DFT results

According to r²SCAN+rVV10, CdBiRbTe3 (010) in Cmcm (remark: may be polar) has a surface energy of 0.55 J/m2.
At the r²SCAN level, the (001) surface of Sr2Bi in I4/mmm shows a surface energy of 0.44 J/m2.
According to r²SCAN, PdNi4Zr (110) in F-43m has a surface energy of 2.37 J/m2.
At the r²SCAN level, Fe4Tc (115) in Fmmm shows a surface energy of 2.51 J/m2.
At the r²SCAN level, Ag2Te2O7 (010) in Imma shows a surface energy of 0.91 J/m2.
According to r²SCAN, AlZr3C4 (100) in Pm-3m has a surface energy of 1.45 J/m2.
According to r²SCAN, HfCa4N4 (011) in P-1 has a surface energy of 1.17 J/m2.
At the r²SCAN+rVV10 level, GaNbCo2 (100) in P4/mmm shows a surface energy of 2.33 J/m2.
According to r²SCAN, CuSr11Ba24O36 (100) in Pm (remark: may be polar) has a surface energy of 0.47 J/m2.
At the r²SCAN level, double perovskite tricalcium tungstate (11-1) shows a surface energy of 1.19 J/m2.
At the r²SCAN level, Al7Ca2 (11-20) in R-3m shows a surface energy of 0.93 J/m2.
At the r²SCAN level, V2As4O15 (100) in P21 shows a surface energy of 0.50 J/m2.